First-principles data

## IrRuSc3Tl [I4/mmm, #139]
vdW-DF results
remark: doubtful: it includes the strain energy of another functional's geometry
formation energy referenced to the P4/mmm phases of Sc3Ru2Tl and Sc3Ir2Tl: -23.11 meV/atom